Computed values

At the r²SCAN level, MgZrSn (space group P4/nmm) shows a reflectance (λ = 450 nm) of 48 %, a reflectance (λ = 550 nm) of 51 %, a reflectance (λ = 633 nm) of 52 % and a reflectance (λ = 650 nm) of 51 %.
At the r²SCAN level, tetragonal Nb2CoPd (space group #123) shows a reflectance (λ = 450 nm) of 55 %, a reflectance (λ = 550 nm) of 61 %, a reflectance (λ = 633 nm) of 65 % and a reflectance (λ = 650 nm) of 65 %.
According to r²SCAN, monoclinic Y6AsP2S3 (space group #12) has a reflectance (λ = 450 nm) of 23 %, a reflectance (λ = 550 nm) of 15 %, a reflectance (λ = 633 nm) of 3 % and a reflectance (λ = 650 nm) of 3 %.
At the r²SCAN level, D03 CrFe3 shows a reflectance (λ = 450 nm) of 54 %, a reflectance (λ = 550 nm) of 57 %, a reflectance (λ = 633 nm) of 61 % and a reflectance (λ = 650 nm) of 60 %.
At the r²SCAN level, Hf3In (space group I4/mmm) shows a reflectance (λ = 450 nm) of 55 %, a reflectance (λ = 550 nm) of 54 %, a reflectance (λ = 633 nm) of 51 % and a reflectance (λ = 650 nm) of 51 %.
According to r²SCAN, hexagonal GdCuAl (space group #189) has a reflectance (λ = 450 nm) of 52 %, a reflectance (λ = 550 nm) of 54 %, a reflectance (λ = 633 nm) of 56 % and a reflectance (λ = 650 nm) of 55 %.
At the r2SCAN+rVV10 level, tetragonal SrLa2InN (space group #123) shows a reflectance (λ = 450 nm) of 44 %, a reflectance (λ = 550 nm) of 48 %, a reflectance (λ = 633 nm) of 50 % and a reflectance (λ = 650 nm) of 49 %.
According to r²SCAN, orthorhombic YRhIn (space group #62) has a reflectance (λ = 450 nm) of 58 %, a reflectance (λ = 550 nm) of 53 %, a reflectance (λ = 633 nm) of 50 % and a reflectance (λ = 650 nm) of 50 %.
At the r²SCAN level, orthorhombic ScAgAl2 (space group #62) shows a reflectance (λ = 450 nm) of 57 %, a reflectance (λ = 550 nm) of 61 %, a reflectance (λ = 633 nm) of 60 % and a reflectance (λ = 650 nm) of 60 %.
At the r2SCAN+rVV10 level, rhombohedral SrCaRhGa (space group #160) shows a reflectance (λ = 450 nm) of 52 %, a reflectance (λ = 550 nm) of 51 %, a reflectance (λ = 633 nm) of 50 % and a reflectance (λ = 650 nm) of 49 %.
At the r²SCAN level, cubic Rh2CuSb (space group #225) shows a reflectance (λ = 450 nm) of 37 %, a reflectance (λ = 550 nm) of 44 %, a reflectance (λ = 633 nm) of 56 % and a reflectance (λ = 650 nm) of 57 %.
According to r²SCAN, CoCu2Al3 (space group P4/mmm) has a reflectance (λ = 450 nm) of 59 %, a reflectance (λ = 550 nm) of 57 %, a reflectance (λ = 633 nm) of 59 % and a reflectance (λ = 650 nm) of 59 %.
According to r²SCAN, tetragonal CrPd4PtP (space group #123) has a reflectance (λ = 450 nm) of 55 %, a reflectance (λ = 550 nm) of 60 %, a reflectance (λ = 633 nm) of 60 % and a reflectance (λ = 650 nm) of 59 %.
According to r²SCAN, PdAuBi2 (space group P-3m1) has a reflectance (λ = 450 nm) of 62 %, a reflectance (λ = 550 nm) of 67 %, a reflectance (λ = 633 nm) of 71 % and a reflectance (λ = 650 nm) of 72 %.
At the r²SCAN level, monoclinic Sr2AuIn (space group #11) shows a reflectance (λ = 450 nm) of 41 %, a reflectance (λ = 550 nm) of 62 %, a reflectance (λ = 633 nm) of 67 % and a reflectance (λ = 650 nm) of 68 %.
According to r²SCAN, rhombohedral YScMg2Au4 (space group #166) has a reflectance (λ = 450 nm) of 45 %, a reflectance (λ = 550 nm) of 48 %, a reflectance (λ = 633 nm) of 68 % and a reflectance (λ = 650 nm) of 71 %.
According to r2SCAN+rVV10, hexagonal Ac2Ni2I (space group #187) has a reflectance (λ = 450 nm) of 42 %, a reflectance (λ = 550 nm) of 44 %, a reflectance (λ = 633 nm) of 44 % and a reflectance (λ = 650 nm) of 46 %.
At the r2SCAN+rVV10 level, K2Tl2Te2S (space group C2/m) shows a reflectance (λ = 450 nm) of 25 %, a reflectance (λ = 550 nm) of 33 %, a reflectance (λ = 633 nm) of 49 % and a reflectance (λ = 650 nm) of 49 %.
At the r²SCAN level, tetragonal Mg2Ir2Ga (space group #127) shows a reflectance (λ = 450 nm) of 48 %, a reflectance (λ = 550 nm) of 60 %, a reflectance (λ = 633 nm) of 55 % and a reflectance (λ = 650 nm) of 53 %.
According to r²SCAN, tetragonal Ta3WMo4 (space group #123) has a reflectance (λ = 450 nm) of 52 %, a reflectance (λ = 550 nm) of 51 %, a reflectance (λ = 633 nm) of 56 % and a reflectance (λ = 650 nm) of 58 %.
At the r²SCAN level, Mg3Al (space group Imm2) shows a reflectance (λ = 450 nm) of 89 %, a reflectance (λ = 550 nm) of 88 %, a reflectance (λ = 633 nm) of 88 % and a reflectance (λ = 650 nm) of 88 %.
At the r²SCAN level, tetragonal Rh3ZnAl2 (space group #123) shows a reflectance (λ = 450 nm) of 49 %, a reflectance (λ = 550 nm) of 50 %, a reflectance (λ = 633 nm) of 51 % and a reflectance (λ = 650 nm) of 51 %.
According to r²SCAN, orthorhombic MgAg2 (space group #63) has a reflectance (λ = 450 nm) of 79 %, a reflectance (λ = 550 nm) of 89 %, a reflectance (λ = 633 nm) of 91 % and a reflectance (λ = 650 nm) of 91 %.
According to r²SCAN, tetragonal Sc3Mg (space group #123) has a reflectance (λ = 450 nm) of 49 %, a reflectance (λ = 550 nm) of 53 %, a reflectance (λ = 633 nm) of 55 % and a reflectance (λ = 650 nm) of 56 %.